First-principles data

LDA predicts that polar orthorhombic (Pca21) HfO2 with La on 6.25% of the cation sites and compensating vacancies on 1.56% of the O sites ((001) film, -2% biaxial strain, Hf30La2O63 SQS cell, single domain, axis 1 = long axis, axis 3 ∥ P (fluorite reference)) (remark: not checked against measurements) has a C11 of 439 GPa, a C22 of 379 GPa, a C33 of 411 GPa, a C23 of 151 GPa, a C13 of 153 GPa and a C12 of 193 GPa.

transition-state theory on rev-vdW-DF2//r²SCAN+rVV10 gives the etch step (*O)3Si(OH) + HCl(g) → (*O)2SiCl(OH) + *OH (HCl breaking the Si-O back bond) on amorphous SiO2 with an OH coverage of 4.1 nm⁻² (initial d(Si–O) = 1.59, 1.61, 1.64, 1.65 Å at one Si site, 1.45 nm² supercell) (remark: r2SCAN+rVV10 missed its lab check on barriers; one patch of a glass that a learned potential made; one site of one small amorphous model; the surface is metastable, as it has a lower form) a log10 of the rate of passing over the activation barrier in s⁻¹ per available site, gas reactant at 1 Torr, 25 °C of -12.2, a log10 of the rate of passing over the activation barrier in s⁻¹ per available site, gas reactant at 1 Torr, 250 °C of -6.1, a log10 of the rate of passing over the activation barrier in s⁻¹ per available site, gas reactant at 1 Torr, 600 °C of -2.8, a log10 of the first-order rate constant in s⁻¹ for reaction of the adsorbed reactant at 25 °C of -9.6, a log10 of the first-order rate constant in s⁻¹ for reaction of the adsorbed reactant at 250 °C of -0.3 and a log10 of the first-order rate constant in s⁻¹ for reaction of the adsorbed reactant at 600 °C of 4.7.